Simulation summary

r2SCAN+rVV10 predicts that the reaction O-H* + Si(OEt)4 → O-Si(OEt)3* + EtOH (first ligand exchange) on amorphous SiO2 with 4.1 OH per nm² (1.45 nm² cell) (remark: one patch of a glass that a learned potential made) has a d(H–O) at the TS (bond formed) of 1.15 Å, a d(Si–O) at the TS (bond formed) of 2.05 Å, a d(O–H) at the TS (bond cleaved) of 1.25 Å, a d(Si–O) at the TS (bond cleaved) of 1.75 Å and a lower bound on the TS imaginary frequency of 801 1/cm.